{"formula": "cubic Cu4RhTi", "sg": "F-43m", "xc": "SOGGA", "ΔEf [eV per atom]": -0.17}
{"formula": "Ga2Mn2Se5", "case": "2D slab", "xc": "rVV10", "remark": "not the ground state", "ΔEf [eV per atom]": -0.40}
{"formula": "monoclinic Hg2Cd2Mg2S4TeSe", "sg": "Cm", "case": "1 + 1 superlattice", "xc": "DFT (PBEsol)", "ΔEf [eV per atom]": -0.63}
{"formula": "orthorhombic InPt5", "sg": "Cmmm", "xc": "SevenNet-0 (machine-learned potential)", "ΔEf [eV per atom]": -0.22}
{"formula": "chalcopyrite silver thioaluminate", "sg": "I-42d", "xc": "SCAN", "remark": "doubtful: it includes the strain energy of another functional's geometry", "ΔEf [eV per atom]": -0.92}
{"formula": "rhombohedral Ga2Zn2O5", "sg": "R3m", "xc": "MACE-MPA-0 (machine-learned potential)", "ΔEf [eV per atom]": -1.77}
{"formula": "tetragonal Rh2La2B2CN", "sg": "P4mm", "case": "1 + 1 superlattice", "xc": "PET-OMAD-S (machine-learned potential)", "ΔEf [eV per atom]": -0.73}
{"formula": "Ta2NbMo3", "sg": "R-3m", "xc": "WC", "remark": "doubtful: it includes the strain energy of another functional's geometry", "ΔEf [eV per atom]": 0.06}
{"formula": "orthorhombic hafnium digermanide (HfGe2)", "sg": "Cmcm", "xc": "DFT (PBEsol)", "ΔEf [eV per atom]": -0.57}
{"formula": "Ca2LuGeN", "sg": "P4/mmm", "xc": "HSE06 hybrid DFT", "remark": "doubtful: it includes the strain energy of another functional's geometry", "ΔEf [eV per atom]": -0.98}
{"formula": "rhombohedral zinc silicon diphosphide (ZnSiP2)", "sg": "R3m", "xc": "r2SCAN meta-GGA", "ΔEf [eV per atom]": -0.27, "experimental value": "ZnSiP2 (I-42d): formation enthalpy -123.9 kJ/mol"}
{"formula": "AlGaTe3", "sg": "Imm2", "case": "1 + 1 superlattice", "xc": "DFT (PBEsol)", "ΔEf [eV per atom]": -0.30}